RbFeO₃ (rubidium iron oxide) (#194) | r2SCAN+U | magnetic moment: 0.0 μB/atom
ErCl₃ (erbium chloride) (#63) | vdW-DF3-opt2 | volume: 23 Å³/atom
K2AgBi (P63/mmc) | r2SCAN+rVV10 | bulk modulus: 20 GPa
Cs₂LiGaF₆ (cesium lithium gallium fluoride) (#164) | r2SCAN+rVV10 | bulk modulus: 33 GPa